First-principles data

r2SCAN+U gives CuFeAu2O6 (space group C2/c) a m*_DOS (electrons) of 9.9 mₑ, a conduction band effective density of states N_c at 300 K of 7.8e+20 cm⁻³, a ΔE to next CB (same spin) of 0.24 eV, a hole effective mass of 2.4 mₑ, a DOS effective mass m*_DOS (holes) of 3.8 mₑ and a N_V (300 K) of 1.9e+20 cm⁻³. r2SCAN predicts that SrYPt2 (space group P4/mmm) has a NN Y–Pt separation of 2.95 Å and a NN Sr–Pt separation of 3.27 Å. r2SCAN gives VNiSb (space group P4/nmm) a net spin moment of 0.00 μB/atom. r2SCAN+U predicts that beta-ferric molybdate has a ⟨V_Bader⟩(Fe) of 7.5 Å3, a ⟨V_Bader⟩(Mo) of 11.4 Å3 and a ⟨V_Bader⟩(O) of 17.7 Å3. r2SCAN predicts that Nb5PdPt4 (space group P4/mmm) has an unscreened free-electron (Drude) plasma energy of 6.08 eV, a lowest of the three principal unscreened plasma energies of 5.10 eV, a lowest-energy plasmon of 13.45 eV, a plasmonic quality factor −ε_1/ε_2 at 633 nm of 0.32, an α_s (opaque sample) of 35 % and a visible light transmittance of a 10 nm film of 17 %. r2SCAN gives CoNi2 (space group C2/c) a bulk modulus of 220 GPa. HSE06 predicts that Ba2Ga6O11 (space group Pnnm) has a calculated lowest direct bandgap of 4.61 eV and a calculated fundamental gap including spin–orbit effects of 4.54 eV. HSE06 gives Mn3TeO8 (space group C2/m) a magnitude of the largest Mn magnetic moment within atomic spheres of 3.32 μB. HSE06 gives Ba2(BO3)I (space group P-3m1) a calculated VBM–CBM gap of 5.22 eV. r2SCAN predicts that VRhPt2 (space group P4/mmm) has a saturation magnetic polarisation J_s of 0.14 T and a spin polarization P at the Fermi energy of 42 %. r2SCAN predicts that Rb2KTiOF5 (space group I4mm) has a ΔE(VB1–VB2) of 0.00 eV. r2SCAN gives In4Sn5Bi (space group P4/mmm) a σ_abs/V for a small spherical nanoparticle in water at λ = 400–700 nm of 5.0 μm²/μm³ and a σ_abs/V for a small spherical nanoparticle in water at λ = 700–1350 nm of 1.2 μm²/μm³. r2SCAN predicts that Na2LiNpO4 (space group P2/m) has a b-axis electron effective mass of 2.9 mₑ. r2SCAN predicts that ScMg3Ag4 (space group P4/mmm) has a mean atomic volume of 18.6 A^3/atom. r2SCAN predicts that CsRuV2O8 (space group C2/m) has a convex hull distance ΔE_hull of 9 meV atom⁻¹, a cohesive energy of the solid of 5.35 eV/atom and a ρ_calc of 3.67 g/cc. r2SCAN gives KRh4S8 (space group C2/m) a mean atomic volume of 18.2 A^3/atom.